With TASK, we obtain for an O vacancy with added H near the interface of SiO2 on the polar faces of GaN (interface 1, GaN (0001) (Ga face)/amorphous SiO2, d = 0.7 Å into the SiO2) (remark: one site in one model; a metastable level in HSE06; the same calculation in HSE06 missed its lab check) an E_t − E_v (+1/0), GaN of 2.22 eV. Calculations on interstitial H near the interface of Al2O3 on GaN(0001) (3.7 Å into the amorphous Al2O3 from interface 1, the Ga face, (0001), of GaN against Al2O3, bonded to 1 O at charge +1, bonded to 2 Al at charge -1) with TASK (remark: one site in one model; a metastable level in HSE06; the same calculation in HSE06 missed its lab check) yield an E_t − E_v (0/-1), GaN of 0.29 eV. With TASK, we obtain for a vacant N site near the interface of Si3N4 on both polar faces of GaN (1.2 Å from the Ga-face GaN (0001) interface (interface 1) into the amorphous Si3N4, bonded to 1 Ga + 2 Si) (remark: one site in one model; a metastable level in HSE06; the glass itself may hold the carrier; the same calculation in HSE06 missed its lab check) an E_t − E_v (+3/+2), GaN of 0.62 eV.